Computed values

We ran ωB97M-V/SMD//B3LYP-D4 on the solution-phase reaction H2O + Y(OH)2(OYCl2(H2O))(H2O) → YCl2(OH)(H2O) + Y(OH)3(H2O) (H2O solvent) (un-ionized molecules at 1 M in pure water, without explicit solvation) (remark: checked against only a few measurements) and found that its reaction free energy at 25 °C is 39.2 kJ mol⁻¹ and its Δ_rE (electronic) is 74.4 kJ mol⁻¹.
We ran ωB97M-V/C-PCM//B3LYP-D4 on the aqueous reaction Si(OH)2(CH3)(OSi(OH)3) + H3PO4 → Si(OH)2(CH3)(OP(O)(OH)2) + Si(OH)4 (un-ionized molecules at 1 M in pure water, without explicit solvation) (remark: checked against only a few measurements) and found that its reaction free energy at 25 °C is 4.9 kJ mol⁻¹.